DFT results

DFT-PBEsol run on MoGeSi [No. 107], Ga(Ge), 1-in-9 replacement (remark: doubtful) finished: DOS near EF (about ±0.4 eV) = 0.204 states/eV per atom
PET-MAD-S 1.6+D3(BJ) (machine-learned potential) run on GaTeCl [Pnnm], sheet, 3 layers finished: cleavage energy Ecl = 0.24 J m-2
r2SCAN+rVV10 run on PbSbO₂Cl [No. 63], (1 0 0) facet, 5.7-Å-thick slab (remark: doubtful: it includes the strain energy of another functional's geometry) finished: surface energy = 0.62 J m-2
DFT-PBE run on rutile-type RuO₂, Bi(Ru), with 12.5% bismuth finished: DOS near EF (about ±0.4 eV) = 0.630 states/eV per atom